DFT results

C1 La1 Mn1 in #129 by r2SCAN+rVV10 → Fermi-level density of states 0.65 per eV per atom
In6Sn2Bi in C2/c by r2SCAN → Fermi-level density of states 0.44 per eV per atom
Au15 In2 Sr2 in #166 by r2SCAN → Fermi-level density of states 0.38 per eV per atom
Au1 Pd2 Zn5 in #139 by r2SCAN → Fermi-level density of states 0.29 per eV per atom
Mg3 Zr1 in #221 by r2SCAN → Fermi-level density of states 0.71 per eV per atom
Ba2InZrS5 in Cmc21 by r2SCAN+rVV10 → Fermi-level density of states 0.16 per eV per atom
Ir9 Ni1 Rh2 in #123 by r2SCAN → Fermi-level density of states 1.00 per eV per atom
Au1 In3 La3 Pt2 in #189 by r2SCAN → Fermi-level density of states 0.52 per eV per atom
CaZn9In2 in R-3m by r2SCAN → Fermi-level density of states 0.33 per eV per atom
Mg5 Pd4 Sn1 in #123 by r2SCAN → Fermi-level density of states 0.33 per eV per atom
ScRhAu2 in I-4m2 by r2SCAN → Fermi-level density of states 0.41 per eV per atom
Ge4 Nb3 Zr2 in #14 by r2SCAN → Fermi-level density of states 0.35 per eV per atom
Au1 Fr1 Sn2 in #63 by r2SCAN → Fermi-level density of states 0.19 per eV per atom
Al3 La2 Pd4 Zn1 in #115 by r2SCAN → Fermi-level density of states 0.69 per eV per atom
Nb6IrSb in Pm-3 by r2SCAN → Fermi-level density of states 1.11 per eV per atom
As2 Ba2 Sn1 in #127 by r2SCAN+rVV10 → Fermi-level density of states 0.49 per eV per atom
Au1 Pd4 Zn5 in #123 by r2SCAN → Fermi-level density of states 0.24 per eV per atom
B13N2 in R-3m by r2SCAN → Fermi-level density of states 0.025 per eV per atom
Co2 Hf6 Pt1 in #71 by r2SCAN → Fermi-level density of states 0.63 per eV per atom
Pt4 Si6 Y3 in #11 by r2SCAN → Fermi-level density of states 0.33 per eV per atom
Al1 Ba3 In3 in #12 by r2SCAN → Fermi-level density of states 0.51 per eV per atom
Ag1 Sb2 Se3 Te1 in #166 by r2SCAN+rVV10 → Fermi-level density of states 0.43 per eV per atom
Al16 Hf6 Rh7 in #225 by r2SCAN → Fermi-level density of states 0.55 per eV per atom
Co1 Pd4 Sc5 in #123 by r2SCAN → Fermi-level density of states 0.53 per eV per atom